* clean Ru(0001) vs. amorphous HfO₂ with 6.7 OH/nm², initial uptake of tetrakis(dimethylamido)hafnium after the inhibitor methoxytrimethylsilane (100 Pa; a full layer wherever it stays), 10 Pa precursor partial pressure: transition-state theory on rev-vdW-DF2//r2SCAN+rVV10 (no better than guessing on published processes) (remark: this method missed its lab check on sticking probabilities; first steps on ideal surfaces, not a film's selectivity; one patch of a glass that a learned potential made; this approach missed its lab check on selectivity; uptake on HfO2 is rough; uptake on Ru(0001) is rough) log10 of the uptake rate on Ru(0001) over that on HfO2 (150 °C) -14.9, log10 of the uptake rate on Ru(0001) over that on HfO2 (250 °C) -14.1, log10 of the uptake rate on Ru(0001) over that on HfO2 (350 °C) -13.3